1. Ba2TiMoO6 [P4/mmm], -2.4% uniaxial strain along [110]: PET-MAD-S 1.6 (machine-learned potential) energy relative to the unstrained cell 6.459 meV/atom, uniaxial stress, positive in tension -6.703 GPa